Computed values

Q: What does transition-state theory on rev-vdW-DF2//r2SCAN+rVV10 give for the reaction O-H* + Hf(MeCp)2Me(OMe) → O-Hf(MeCp)2(OMe)* + CH4 (Hf(MeCp)2Me(OMe) = methoxo(methyl)bis(methylcyclopentadienyl)hafnium) at a full inhibitor layer of acetic acid (bound by AcOH + OH* → C2H3O2* + H2O; 3.4 per nm²), less one molecule per cell, on OH-terminated amorphous SiO2 (4.1 OH nm⁻²) (1.45 nm² supercell, gas pressure 10 Pa) (remark: not checked against measurements; one patch of a glass that a learned potential made; the slab has a lower form; with estimated vibrations)?
A: The log10 of the site-normalized net reaction rate in s⁻¹ at 150 °C, with competing channels neglected is -2.7, the log10 of the site-normalized net reaction rate in s⁻¹ at 250 °C, with competing channels neglected is -2.6 and the log10 of the site-normalized net reaction rate in s⁻¹ at 350 °C, with competing channels neglected is -2.5.